DFT results

Formula  Symmetry  System  Theory  Remark  Result
cuprous oxide  Pn-3m, no. 224  Au incorporated on the Cu sublattice (Au<sub>Cu</sub>)  r²SCAN with HSE06 band edges  a further charge may be stable  only stable charge 0.00 e
bare (001)-oriented monoclinic WO<sub>3</sub> surface  -  ordered monolayer of the thiol C2H6S (R-SH → RS* + H*, R = ethyl, H* on a surface anion), 3.69 molecules/nm², 2 per cell  rev-vdW-DF2  this kind of calculation missed its lab check; such changes were mostly too negative; protons moved, so the layer isn't quite the equation's product  change in work function on coating (the step in the vacuum level, with no band bending) -1.95 eV
HCl adsorbed on RhSi(011) (MnP type, b < a < c setting) with Si termination  -  -  r²SCAN+rVV10//rev-vdW-DF2  the same calculation in rev-vdW-DF2 missed its lab check  adsorption energy (negative if bound) -0.37 eV
pristine W(110)  -  ordered monolayer of the thiol C4H10S (R-SH → RS* + ½ H2, R = butyl), 4.04 molecules/nm², 2 per cell  optB88-vdW on rev-vdW-DF2 geometries  not checked against measurements; noisy by about 0.05 eV  work function of the uncoated surface 5.07 eV
isolated Fe atom on a suspended pristine 1T-ZrS<sub>2</sub> monolayer  -  -  r²SCAN+rVV10  not checked against measurements  barrier to pass through the sheet from where it lands 2.81 eV
amorphous Al<sub>2</sub>O<sub>3</sub> with 7.2 OH/nm²  -  reaction O-H* + SiHCl3 → O-SiHCl2* + HCl, 1.11 nm² supercell  rev-vdW-DF2//r²SCAN+rVV10  not checked against measurements; one patch of a glass that a learned potential made; other bonds change too; the slab has a lower form  reaction energy (from the separated reactants to the adsorbed products) -1.27 eV; reaction energy (from the separated reactants to the separated products) -0.88 eV; desorption energy of the gaseous product 0.38 eV
Al on W's site in amorphous W36Si14N50  -  mean over sites  PBEsol on r²SCAN geometries  not checked against measurements; a learned potential made the glass; the glass settled further at some sites; sites were chosen for an easy hop of the host's atom  barrier to hop into a neighbouring W vacancy 0.92 eV
the gas-phase reaction CH3N(CH3)CH2CHNCH3 → CH3NCHCH2 + N(CH3)2  -  -  rev-vdW-DF2//PBE0-D3(BJ)  not checked against measurements  reaction enthalpy at 298 K 263.2 kJ/mol
HCN adsorbed at the Al-terminated γ-TiAl(110) surface  -  -  detailed balance with unit sticking on r²SCAN+rVV10//rev-vdW-DF2  the same calculation in rev-vdW-DF2 missed its lab check on binding energies; the slab's lower magnetic state isn't used  log10 of the desorption rate constant in s⁻¹ (200 °C) -10.5; log10 of the desorption rate constant in s⁻¹ (300 °C) -5.7; log10 of the desorption rate constant in s⁻¹ (400 °C) -2.4
bare Cu(111) surface  -  tetrakis(dimethylamido)hafnium adsorbed on a full inhibitor layer of CF3COOH (bound by CF3COOH → C2O2F3* + ½ H2; 6.1 per nm²), less one molecule per cell,, in-plane cell area 1.48 nm², pressure of the gas 10 Pa  transition-state theory on rev-vdW-DF2//r²SCAN+rVV10  not checked against measurements; with estimated vibrations  log10 of the equilibrium fractional coverage by the intact molecule, ignoring reactions (250 °C) -11.6
Ga<sub>2</sub>O<sub>3</sub> in the amorphous state  -  O atom (bonded to 3 Ga; 3.66 Å from the defect) at interstitial H (charge +1; as a hydroxyl; nearest metals Ga at 2.4 Å, Ga at 2.6 Å, Ga at 2.6 Å, Ga at 3.1 Å and Ga at 3.4 Å)  HSE06 on r²SCAN geometries  such values missed their lab check; a learned potential made the glass; includes a lasting rearrangement of the glass  quadrupole coupling C_Q of ¹⁷O 5.85 MHz
InGaZnO4  P2/m  Mn on Ga's site, with its cations ordered, in its lowest form at each charge  DD-r²SCAN  the supercell may bias an open shell's anisotropy; not checked against measurements  slope of the formation energy with tensile biaxial strain in the (001) plane (charge 0) -84 meV/%; slope of the formation energy with tensile strain under uniaxial stress along [100] (charge 0) -21 meV/%
quartz (silica)  P3<sub>2</sub>21, no. 154  Ge–Ge complex (Ge<sub>Si</sub>–Ge<sub>Si</sub>), charge state -1, total spin 1/2, approximate point group C1  PBEsol on HSE06 geometries  this charge is never the stable one  net spin on all the Ge atoms 0.40 electrons; net spin on all the O atoms 0.58 electrons; net spin on all the Si atoms 0.02 electrons
CH<sub>2</sub>CCH<sub>2</sub>* + O* -> CH<sub>2</sub>CCH* + OH* on Ru (10-11)  -  -  r²SCAN+rVV10//rev-vdW-DF2  the same calculation in rev-vdW-DF2 missed its lab check  activation barrier from the separately adsorbed reactants 1.27 eV
Al(Me-amd)Cl2 adsorbed on Al/Co-terminated CoAl(110)  -  Me-amd: N,N'-dimethylacetamidinate  rev-vdW-DF2  -  shortest bond from adsorbate Al to surface Co 2.28 Å; shortest bond from adsorbate Al to surface Al 2.98 Å; shortest bond from adsorbate N to surface Al 2.03 Å; shortest bond from adsorbate N to surface Co 2.12 Å; shortest bond from adsorbate Cl to surface Co 2.43 Å; Al-N bond length within the adsorbate 1.98 Å
amorphous InGaZnO_x (In/Ga/Zn molar ratio 1/3/6)  -  Ga atom (bonded to 4 O; 3.97 Å from the defect) at an O vacancy holding one H (charge -1; as H on metal; the missing O was bonded to 1 Ga and 2 Zn; nearest metals Ga at 1.5 Å, Zn at 1.7 Å, Zn at 1.8 Å, Zn at 2.7 Å and Ga at 3.3 Å)  HSE06 on r²SCAN geometries  such values missed their lab check; a learned potential made the glass; metals trap two of the electrons, and in HSE06 such forms are almost never as stable as charge +1  quadrupole coupling C_Q of ⁷¹Ga -17.6 MHz